crystal  space group  system  functional  remark  result  measured
tetragonal HfBi$_2$  P4/nmm  -  r²SCAN  without LO-TO splitting  top zone-centre optical mode 149 cm⁻¹  -
monoclinic Cs$_2$RbKCl$_4$  P2/m  -  DD-RSH-CAM  -  computed E$_g$ 8.70 eV  -
orthorhombic Co$_2$HfSi$_2$  Fmmm  -  r²SCAN+rVV10  -  V/N 13.0 Å^3/atom  -
tetragonal ScZrTaO$_6$  P4$_2$nm  biaxially strained by +2.4% in the (001) plane, cell otherwise fixed  PBEsol  -  lowest optical phonon frequency at Γ (imaginary shown as negative) 50.73 cm⁻¹  -
tetragonal RbMg$_4$P$_2$As  P4/mmm  +1.2% strain applied along the [100] axis  PET-OMat-S+D3(BJ) (machine-learned potential)  -  energy relative to the unstrained structure 0.905 meV atom⁻¹; uniaxial tensile stress (negative in compression) 1.030 GPa  -
Cs2Sb2STe2Se  P1  -  PET-OMAD-S (machine-learned potential)  -  Hill-averaged shear modulus G$_H$ 3.48 GPa; E$_{Hill}$ 9.33 GPa; ν$_{VRH}$ 0.338; longitudinal acoustic velocity (polycrystalline average) 1.788 km s⁻¹; polycrystalline shear wave velocity 0.884 km s⁻¹; elastic-constant Debye temperature T$_D$ 85.84 K  -
CuAu-type copper indium selenide  -  -  HSE06  doubtful: it includes the strain energy of another functional's geometry  ΔH$_f$ -0.59 eV/atom  CuInSe2 (I-42d): formation enthalpy -200 kJ/mol, or -0.52 eV/atom
Cr2In  I4/mmm  -  r²SCAN+rVV10  -  V/N 14.2 Å^3/atom  -
Ti2MoNi  P4/mmm  -  PBEsol  -  elastic-constant Debye temperature T$_D$ 360.1 K  -
cubic Sr$_2$ScAlO$_6$  Fm$\bar{3}$m  -  TM  -  ΔH$_f$ -2.86 eV/atom  -
hexagonal boron nitride  -  shear strain of +3.6% between the [11$\bar{2}$0] and [0001] directions  r²SCAN+rVV10  -  lowest optical phonon frequency at Γ (imaginary shown as negative) 51.06 cm⁻¹  -
TiFe2Cr  P4/mmm  -  r²SCAN  doubtful  V/N 12.8 Å^3/atom  -
cubic IrSi$_2$  Fm$\bar{3}$m  -  HISS  -  density of states N(E) averaged over approximately E$_F$ ± 0.2 eV 0.265 states/eV per atom; mean Fermi speed 10.45 10⁵ m/s  -
tetragonal Rb$_2$Na$_2$STe  P4mm  keeping the Cs$_2$Na$_2$STe lattice  DD-RSH-CAM  -  computed lowest direct band-gap energy E$_{dir}$ 3.316 eV  -
tetragonal Rb$_2$BeCdAs$_2$  P$\bar{4}$m2  -  HSE06  -  computed E$_g$ 1.11 eV  -
orthorhombic Fe$_3$PtNi$_2$  Cmmm  -  PBEsol  -  lowest optical phonon frequency at Γ (imaginary shown as negative) 134.4 cm⁻¹  -